Simulation summary

When one Ar atom in LaAlO₃ in non-crystalline form (lowest-energy interstitial site of one cell, centre 2.37 Å from the nearest pristine host atom, shortest contact with the host Ar···O 2.74 Å) is calculated with r2SCAN+rVV10 (remark: not checked against measurements; a learned potential made the glass), the energy of solution from the gas phase (negative if energetically favourable) is 0.51 eV and the ZPE term in the dissolution energy is 0.03 eV.

We ran PBEsol on r2SCAN geometries on Fe at the Ti position in TiC (titanium carbide) [Fm-3m] (remark: not checked against measurements) and found that its Fe impurity formation energy, referenced to bulk Fe and bulk Ti is 3.51 eV.

We ran RPBE on r2SCAN geometries on the Ni interstitial in Ta₅N₆ [P6₃/mcm] (remark: not checked against measurements) and found that its dissolution energy of Ni, referenced to bulk Ni is 2.60 eV.

When Cd on Si's site in Ni2Si [Pnma] is calculated with RPBE on r2SCAN geometries (remark: not checked against measurements), the Cd impurity formation energy, referenced to bulk Cd and bulk Si is 2.10 eV.

When Bi at the Rh position in RhAl (rhodium aluminide) [Pm-3m] (Δμi ≤ 0 and vacancy E_f ≥ 0 as the only bounds on the rich limits, no limits from other compounds) is calculated with r²SCAN (remark: not checked against measurements; may not be converged with the cell's size), the dissolution energy of Bi from bulk Bi (Rh-rich) is 6.65 eV and the dissolution energy of Bi from bulk Bi (Al-rich) is 4.87 eV.

We ran r²SCAN on Rh at the P position in MoP (molybdenum phosphide) [P-6m2] (Δμi ≤ 0 and vacancy E_f ≥ 0 as the only bounds on the rich limits, no limits from other compounds) (remark: not checked against measurements) and found that its dissolution energy of Rh from bulk Rh (Mo-rich) is 2.19 eV and its dissolution energy of Rh from bulk Rh (P-rich) is 3.60 eV.

We ran r2SCAN+rVV10 on r2SCAN geometries on Rh interstitial in a-SiBCN with 8% H (for q = 0, averaged over cells with only the lowest-energy site of each counted) (remark: not checked against measurements; the glass is a bond-switching model; the guest binds to a flaw of the glass in some cells; the glass settled further in some cells; charge or spin leaves the guest in some cells) and found that its heat of solution relative to bulk Rh is 0.46 eV and its dissolution energy with respect to a free Rh atom is -5.33 eV.

We ran HSE06 on r2SCAN geometries on a single Y impurity atom in fluorosilicate glass (FSG) (SiOF) with 7% F (q = +2, midgap Fermi level, mean over the most stable site in each supercell) (remark: not checked against measurements; the glass is a bond-switching model) and found that its dissolution energy with respect to a free Y atom is -4.19 eV.

We ran DD-PBE0 on r2SCAN geometries on a single Mo impurity atom in glassy SiOₓ with x = 1.75 (q = +3, midgap Fermi level, mean over the most stable site in each supercell) (remark: not checked against measurements; the glass is a bond-switching model) and found that its dissolution energy with respect to a free Mo atom is 4.37 eV.

When Y on Sc's site in ScAl [Pm-3m] is calculated with r²SCAN (remark: not checked against measurements), the Y impurity formation energy, referenced to bulk Y and bulk Sc is 0.26 eV.

We ran PBEsol on r2SCAN geometries on Ag at the Si position in NbSi₂ (niobium disilicide) [P6₂22] (Δμi ≤ 0 and vacancy E_f ≥ 0 as the only bounds on the rich limits, no limits from other compounds) (remark: not checked against measurements) and found that its dissolution energy of Ag from bulk Ag (Nb-rich) is 1.24 eV and its dissolution energy of Ag from bulk Ag (Si-rich) is 2.23 eV.

When In at the N position in VN (vanadium nitride) [P-6m2] is calculated with optB86b-vdW on r2SCAN geometries (remark: not checked against measurements; a structure wasn't relaxed in its final electronic state), the heat of solution of indium (references: bulk In, N₂) is 13.26 eV.